DFT results

[MS-PBEl] Cu2SiSSe2 in #36, (100) slab, d_slab = 17.0 Å: ionization energy = 4.88 eV
[DFT (LDA)] In2AlN3 in #119, (100) slab, d_slab = 8.4 Å: ionization energy = 5.42 eV